At the PET-OMat-S+D3(BJ) (machine-learned potential) level, In3As2Sb in P1 (+2.25% biaxial strain in the (010) plane) shows an energy relative to the unstrained cell of 8.429 meV/atom and a mean in-plane stress, positive in tension of 1.931 GPa.
At the PBE level, hexagonal TaP in P$\bar{6}$m2, hexagonal shows a density of states within about 0.2 eV of the Fermi level of 0.150 states/eV per atom and a mean Fermi velocity of 4.025 10⁵ m/s.